Q: What does GGA-PBE give for PbGeTe2 (space group R3m)?
A: The calculated min. direct gap is 0.537 eV.

Task: estimate the GFN1-xTB (tight binding) result for trigonal Nb3MoS7Se (space group P3m1, #156) (remark: doubtful: it relaxed to a cell whose proportions differ from the given one's by over 8%).
Answer: average volume per atom 17 A^3/atom